{"compound": "a-SiO2 with a surface OH coverage of 4.1 per nm²", "system": "reaction O-H* + WF6 → O-WF5* + HF at a full inhibitor layer of (dimethylamino)trimethylsilane (bound by SiMe3(NMe2) + H* → SiC3H9* + C2H7N; 2.8 per nm²), 1.45 nm² cell", "method": "rev-vdW-DF2//r2SCAN+rVV10", "remark": "not checked against measurements; one patch of a glass that a learned potential made; the slab has a lower form", "transition-state energy (relative to the separated reactants) [eV]": 1.73, "activation barrier (from the adsorbed state) [eV]": 1.99, "shift of the transition-state energy by the inhibitor (inhibited less uninhibited surface, each at its best site) [eV]": 1.53, "reaction energy (from the separated reactants to the adsorbed products) [eV]": 0.71, "reaction energy (from the separated reactants to the separated products) [eV]": 1.07}